Calculated properties

Compound & Symmetry & System & Theory & Computed band gap [eV] & experimental value \\
\hline
B2PSb & R3m, #160 & under 4 GPa & OFR2 & 0.35 & - \\
Be2Cd3Te5 & I-4m2 & - & DD-r²SCANH+SOC & 2.25 & - \\
FrK4Br5 & Immm, #71 & +1.2% [010] uniaxial strain & HSE & 5.23 & - \\
FeIr3Al2 & P-3m1, #164 & - & r²SCAN & 0.00 & - \\
PdCu4Sb & F-43m & at 8 GPa & HSE & 0.00 & - \\
InAuSb2 & Pmm2 & on the lattice of InGaSb2 & r²SCAN & 0.00 & - \\
MgCO3 & P321 & +2% uniaxial strain along [0001] & GW (G0W0@r²SCAN) & 8.37 & - \\
MoW2N3 & Cm, #8 & - & r²SCAN & 0.00 & - \\
Sc2Pd2CuAu & Amm2, #38 & - & HSE & 0.00 & - \\
GeSi3O8 & Cmmm, #65 & - & HSE & 6.15 & - \\
open-framework silicon (Si24) & - & (010) in-plane biaxial strain of -1% & HSE & 1.02 & unstrained Si (Si24, orthorhombic, Cmcm): band gap 1.3 eV (direct, approximate value) \\
MnPd5P & P4/mmm, #123 & at the lattice parameters of MnNi5P & HSE12 & 0.00 & - \\
CrMo2Ir6Zn3 & Cmmm & - & mBEEF & 0.00 & - \\
Au2HgSiS3Se & Cm, #8 & - & PBEsol+D3 & 0.35 & - \\
Ga4NAs2Sb & I-42m & at 1 GPa & B1WC & 1.30 & - \\
CuAgZn2 & Fm-3m, #225 & at the lattice parameters of PdAgZn2 & HISS & 0.00 & - \\